HSE06 gives LaAuIn3 [I4mm] a volume of 25 Å³/atom.

PBEsol predicts that TiNbMoCu [Pmmm] (1/1 SL) has a volume of 15 Å³/atom.

rev-vdW-DF2 gives NbVTe4 [P-3m1] (3/3 SL) a volume of 26 Å³/atom.

MS1 gives Zr2MnZn [P4/mmm] a volume of 17 Å³/atom.